Simulation summary

formula & space group & functional & remark & formation energy [eV/atom] \\
\hline
HfAg$_{3}$ & P6$_{3}$/mmc & r2SCAN+SOC & doubtful: it includes the strain energy of another functional's geometry & 0.19 \\